| formula | system | method | remark | stretching force constant between H and O (the nearest O) [eV/Å²] | stretching force constant between H and Be (the nearest Be) [eV/Å²] | stretching force constant between H and Be (the 2nd to 4th nearest Be) [eV/Å²] | stretching force constant between H and O (the 2nd to 4th nearest O) [eV/Å²] |
|---|---|---|---|---|---|---|---|
| bromellite (beryllium oxide) | H_i, net charge +1 e | r²SCAN | rough, as an atom is too loosely held to be harmonic | 48.6 | 3.1 | 1.9 | -0.6 |